* PtS2 (P-3m1), +2% biaxial strain in the (0001) plane, other dimensions held: rVV10 elastic strain energy 11.34 meV per atom, average in-plane stress (tensile positive) 4.619 GPa
* BaCs4Br6 (R-3c), +2.4% [11-20] uniaxial strain: DFT (PBE) me* 0.39 mₑ
* VSi (Fm-3m): DFT (PBEsol) average DOS within approximately ±0.2 eV of the Fermi level 0.962 states/eV per atom, average vF 3.623 10⁵ m/s, single-crystal elastic constant C11 340.6 GPa, single-crystal elastic constant C12 55.75 GPa, single-crystal elastic constant C44 -5.95 GPa
* MoW2Te2SSe3, 2D sheet, in-plane strain: -1.5%, biaxial: DFT (PBE) (remark: doubtful) me* 0.81 mₑ
* Hf2ZrN4 (Pm): HSE06@PBE theoretical direct gap Eg,dir 3.641 eV
* ZnK4As2 (C222_1): HSE06@PBE theoretical direct gap Eg,dir 1.481 eV
* Sb4OSe4Te (Cm): PBE+D3(BJ) lattice parameter a 19.73 Å, cell length b 3.968 Å, c lattice constant 6.807 Å, ρ 5.957 g/cm3, nearest-neighbor distance averaged over all atoms 2.639 Å, cell angle beta (conventional cell) 97.98 degrees
* SnPdAuIn (P3m1): DFT (PBEsol) theoretical E_gap 0.0 eV
* PbAl2BaO6 (P4/mmm), at p = 1.5 GPa: AM05 average DOS within approximately ±0.2 eV of the Fermi level 0.591 states/eV per atom
* Al3P2As (Imm2), +0.8% biaxial strain in the (001) plane: DFT (PBE) elastic strain energy 0.999 meV per atom, average in-plane stress (tensile positive) 0.939 GPa
* MoSnO5 (Pm): DFT (r2SCAN) (remark: doubtful: it includes the strain energy of another functional's geometry) formation energy from the elements -1.8 eV atom⁻¹
* NiCoMn2Sb2 (R3m): DFT (PBE) maximum spin magnetic moment on a single atom 3.497 μB
* Ge2SbGaTe5 (P3m1): DFT (PBEsol) average DOS within approximately ±0.2 eV of the Fermi level 0.295 states/eV per atom
* AgNi2Co3 (P-3m1): EAM (force field) lowest zone-center optical phonon frequency (negative if imaginary) 44.67 1/cm
* WSiC2 (P3m1): DFT (PBE) formation energy from the elements 0.3 eV atom⁻¹
* Fe2BaPAs (I4mm), (110) in-plane biaxial strain of +1.5%: SCAN mean atomic volume 19 Å³ per atom
* beta-Ge3N4 (P63/m), started as P63: PET-MAD-S 1.6 (machine-learned potential) mean atomic volume 12 Å³ per atom
* rock-salt CdTe (Fm-3m): DFT (PBE) average DOS within approximately ±0.2 eV of the Fermi level 0.442 states/eV per atom, average vF 5.390 10⁵ m/s
* VFe2Al (I4/mmm), on the lattice of MnFe2Al: HSEsol theoretical E_gap 1.1 eV
* ferruccite (sodium tetrafluoroborate): DFT (r2SCAN) static εr 4
* ordered Hf0.5Ti0.5S2 (P3m1): PET-OMat-S+D3(BJ) (machine-learned potential) mean atomic volume 20 Å³ per atom
* SiGa (Pm-3m): DFT (LDA) mean atomic volume 16 Å³ per atom
* CuAu-ordered GaAs0.5Sb0.5: PBE+D3(BJ) mean atomic volume 26 Å³ per atom
* CdI2, sheet: PBE+D3(BJ) harmonic average of the effective mass of holes over crystal directions 0.864 mₑ
* iron monosilicide (FeSi) (F-43m): DFT (r2SCAN) (remark: doubtful) formation energy from the elements 0.9 eV atom⁻¹; vs measured: FeSi (FeSi type, P213): formation enthalpy -19.2 kcal/mol
* MnBePCl (Cm): rev-vdW-DF2 formation energy from the elements -0.4 eV atom⁻¹
* Nb2ZrPb3O9 (Pm), in the Pb3ZrTi2O9 lattice: SCAN theoretical E_gap 0.0 eV
* WNbTe4, 2D sheet: DFT (PBE) workfunction 4.9 eV
* LaIrP (I41md): PET-OMAD-S (machine-learned potential) (remark: without LO-TO splitting) highest optical phonon frequency at Γ 337 1/cm
* Sn2AuPt (P-3m1): DFT (PBE) single-crystal elastic constant C13 75.03 GPa, single-crystal elastic constant C33 159.4 GPa, single-crystal elastic constant C44 30.07 GPa, Poisson's ratio νH in the Hill approximation 0.376, longitudinal wave velocity of the polycrystalline aggregate 3.297 km/s, shear sound speed (polycrystalline) 1.469 km/s
* AlCu2ScO4 (P-3m1): GW (G₀W₀@PBE) theoretical E_gap 3.2 eV
* ZrGeSi2O8 (Pm): SevenNet-0 (machine-learned potential) formation energy from the elements -2.5 eV atom⁻¹